DFT results

## SiH4* on F-precovered Ir(111), 13.6 F nm⁻², slab cell with a surface area of 1.03 nm²
rev-vdW-DF2 results
remark: an adsorbed state may be short-lived; it may split as it lands
smallest bond length between H of the adsorbate and Ir of the surface: 1.72 Å
longest Si-H bond length in the adsorbate: 1.67 Å